* Rb$_2$SiO$_3$ (Cmcm, No. 63): DFT-r2SCAN E$_{form}$ -2.47 eV per atom [experimental value: Rb2SiO3 (phase not stated): formation enthalpy -366.38 kcal/mol (298 K)]
* (001) Co$_2$FeSi$_3$ surface (P2$_1$2$_1$2$_1$, No. 19): DFT-r2SCAN surface formation energy 2.04 J/m2